Computed values

When a Ga atom (neighbours O at 1.83, 1.83 and 1.86 Å; H at 1.64 Å; nearest metal Zn at 3.09 Å; 1.64 Å from the defect) at an O vacancy holding two H (charge +2; as one H on metal and a hydroxyl; the missing O was bonded to 1 Ga and 2 Zn; nearest metals Ga at 2.1 Å, Zn at 2.2 Å, Zn at 2.5 Å, Zn at 3.3 Å and Ga at 3.9 Å) in low-density amorphous structure of InGaZnO₄ at 5.53 grams per cubic centimetre is calculated with HSE06 ΔSCF on r2SCAN geometries (remark: not checked against measurements; a learned potential made the glass; without the cell's charged background, about 0.2 eV higher per unit of positive charge), the Ga 2p core-level binding energy shift relative to the Ga average in the defect-free film is -0.01 eV.